First-principles data

As substituting for Si at the coincidence interface of B20 CoSi(001) with O-terminated α-quartz SiO2(0001), substituting on the most compressed Si site, one solute atom per 1.54 nm², matched at 8:7 surface cells, rotated by 0°, SiO2 strained by 2.9% and 1.8% / r2SCAN meta-GGA (remark: not checked against measurements; an idealized interface, with no sites tried inside the SiO2; the partner has distorted; the host has moments that may be an artifact; the interface was relaxed in a higher electronic state) / energy change on moving the solute from a substitutional site in bulk CoSi to the segregation site -0.20 eV
substitutional Cu on Co sites at the CoSi(001)/TiN(111) interface (B20 CoSi, Ti-terminated TiN), one solute atom per 1.15 nm², matched at 6:15 surface cells, rotated by 0°, TiN strained by 1.5% and -2.4% / r2SCAN meta-GGA (remark: not checked against measurements; an idealized interface, with no sites tried inside the TiN; the host has moments that may be an artifact; the interface was relaxed in a higher electronic state) / solute segregation energy to the energetically preferred site from a substitutional site in bulk CoSi (negative if bound) -0.56 eV